Computed values

Q: What does r²SCAN+rVV10 give for Sc- and V-codoped o-HfO₂ (Pca2₁), Sc at 9.38% and V at 9.38% of the cation sublattice (0 GPa, one Hf₂₆Sc₃V₃O₆₄ quasirandom supercell, spatially uniform +P to −P switching, tetragonal pathway) (remark: not checked against measurements; the tetragonal structure is distorted)?
A: The switching barrier Eb is 54.2 meV per formula unit, the E_reversed − E_initial (dopants fixed in place) is 0.5 meV per formula unit and the ferroelectric polarization Ps along c, half of the total reversal 2P_s is 45.3 μC/cm2.

Task: estimate the r²SCAN+rVV10 result for polar o-HfO₂ co-doped with cation-site Sc (3.12%) and anion-site H (1.56%) (zero stress, one Hf₃₁ScO₆₃H SQS supercell, coherent switching, oxygen moving across the cation planes, Pbcm pathway) (remark: not checked against measurements).
Answer: switching barrier Eb 162.7 meV per formula unit, E_reversed − E_initial (dopants fixed in place) -0.1 meV per formula unit and ferroelectric polarization Ps along c, half of the total reversal 2P_s 67.4 μC/cm2

Q: What does r²SCAN+rVV10 give for Ba- and Ta-codoped o-ZrO₂ (Pca2₁), Ba at 6.25% and Ta at 12.5% of the cation sublattice (zero stress, one Zr₂₆Ta₄Ba₂O₆₄ SQS supercell, coherent switching, oxygen moving across the cation planes, Pbcm pathway) (remark: not checked against measurements)?
A: The switching barrier Eb is 81.9 meV per formula unit, the E_reversed − E_initial (dopants fixed in place) is 1.7 meV per formula unit and the ferroelectric polarization Ps along c, half of the total reversal 2P_s is 63.6 μC/cm2.

Q: What does r²SCAN+rVV10 give for polar o-HfO₂ with 12.5% of the cations replaced by Sc and 3.12% of the O sites left vacant as compensation (uniform cation-plane-crossing switching path through Pbcm (oxygen crosses), (001) film, ε_biax = 0%, one quasirandom Hf₂₈Sc₄O₆₂ cell) (remark: not checked against measurements)?
A: The switching barrier Eb is 158.1 meV per formula unit, the E_reversed − E_initial (dopants fixed in place) is 7.2 meV per formula unit and the ferroelectric polarization Ps along c, half of the total reversal 2P_s is 70.4 μC/cm2.

Q: What does HSE06 on r²SCAN+rVV10 geometries give for Pca2₁ ZrO₂ (biaxial strain +3% in the (011) film plane, domain-wall-free switching through Pbcm with oxygen anions penetrating the cation planes) (remark: not checked against measurements)?
A: The switching barrier Eb is 169.1 meV per formula unit.

Task: estimate the r2SCAN result for polar o-ZrO₂ with 6.25% of the cations replaced by La and 1.56% of the O sites left vacant as compensation (uniform cation-plane-crossing switching path through Pbcm (oxygen crosses), (001) film, ε_biax = -1%, one quasirandom Zr₃₀La₂O₆₃ cell) (remark: not checked against measurements).
Answer: switching barrier Eb 131.2 meV per formula unit, E_reversed − E_initial (dopants fixed in place) 5.0 meV per formula unit and ferroelectric polarization Ps along c, half of the total reversal 2P_s 65.7 μC/cm2

Task: estimate the r2SCAN result for Zn and Zr co-doped wurtzite AlN (16.7% and 16.7% of cation sites, respectively) (Al₃₂Zn₈Zr₈N₄₈ SQS (one configuration), (0001) film strained biaxially by 0%, homogeneous +P to -P or reverse switching through the layered hexagonal structure) (remark: not checked against measurements).
Answer: switching barrier Eb 317.7 meV per formula unit, E_reversed − E_initial (dopants fixed in place) -7.8 meV per formula unit and ferroelectric polarization Ps along c, half of the total reversal 2P_s 119.0 μC/cm2

Q: What does r²SCAN+rVV10 give for HfO₂:Ce (Pca2₁, Ce on 12.5% of cation sites) (biaxially strained (0%) (111) film, single Hf₂₈Ce₄O₆₄ SQS, coherent polarization reversal by exchange of the polar and nonpolar spacer layers) (remark: not checked against measurements; another path to the same state is lower)?
A: The switching barrier Eb is 75.7 meV per formula unit.

Q: What does LDA give for polar orthorhombic (Pca21) Hf0.75Zr0.25O2 with Sc on 12.5% of the cation sites and compensating vacancies on 3.12% of the O sites (stress-free, one quasi-random Hf21Zr7Sc4O62 cell, lowest unconstrained path found for polarization reversal in 32 formula units) (remark: not checked against measurements)?
A: The switching barrier Eb is 18.4 meV per formula unit.

Task: estimate the r²SCAN+rVV10 result for wurtzite GaN with Li on 8.33% of the cation sites and Hf on 16.7% of the cation sites (stress-free, one quasi-random Ga36Hf8Li4N48 cell, lowest unconstrained path found for polarization reversal in 48 formula units) (remark: not checked against measurements).
Answer: switching barrier Eb 81.6 meV per formula unit

Q: What does PBEsol give for polar o-Hf₀.₅Zr₀.₅O₂ with 6.25% of the cations replaced by Pr and 1.56% of the O sites left vacant as compensation (stress-free, one Hf₁₅Zr₁₅Pr₂O₆₃ SQS, most favourable unconstrained ferroelectric reversal path identified in a cell of 32 f.u.) (remark: not checked against measurements)?
A: The switching barrier Eb is 42.9 meV per formula unit.

Q: What does HSE06 on r²SCAN+rVV10 geometries give for Pca2_1 ZrO₂ with 12.5 cat.% Al clustered on adjacent cation sites and compensating V_O on 3.12% of O sites (zero stress, Zr₂₈Al₄O₆₂ supercell, homogeneous switching via Pbcm with O atoms crossing the cation planes) (remark: not checked against measurements)?
A: The switching barrier Eb is 164.9 meV per formula unit.

Task: estimate the HSE06 on r²SCAN+rVV10 geometries result for wurtzite AlN containing 8.33 at.% antimony relative to total cations (stress-free, one Al₄₄Sb₄N₄₈ SQS, most favourable unconstrained ferroelectric reversal path identified in a cell of 48 f.u.) (remark: not checked against measurements; may not be the barrier out of the starting state; the saddle is unconfirmed).
Answer: switching barrier Eb 76.2 meV per formula unit

Task: estimate the PBEsol result for polar o-Hf₀.₅Zr₀.₅O₂ with 3.12% of the cations replaced by Sr and 1.56% of the O sites left vacant as compensation ((111) film, -2% biaxial strain, one Zr₁₆Hf₁₅SrO₆₃ SQS, lowest-barrier unconstrained switching path found, 32 f.u.) (remark: not checked against measurements).
Answer: switching barrier Eb 26.9 meV per formula unit

Q: What does r²SCAN+rVV10 give for Be and Sn co-doped wurtzite AlN (25% and 25% of cation sites, respectively) (cell relaxed to zero stress, single Al₂₄Be₁₂Sn₁₂N₄₈ SQS, all units switched together via the layered hexagonal phase) (remark: not checked against measurements)?
A: The switching barrier Eb is 300.4 meV per formula unit, the E_reversed − E_initial (dopants fixed in place) is 8.1 meV per formula unit and the ferroelectric polarization Ps along c, half of the total reversal 2P_s is 131.9 μC/cm2.

Q: What does LDA give for polar orthorhombic (Pca21) Hf0.5Zr0.5O2 with Sn on 6.25% of the cation sites ((001) film at -2% biaxial strain, one quasi-random Hf15Zr15Sn2O64 cell, lowest unconstrained path found for polarization reversal in 32 formula units) (remark: not checked against measurements; the path passes a structure below both polar states)?
A: The switching barrier Eb is 32.4 meV per formula unit.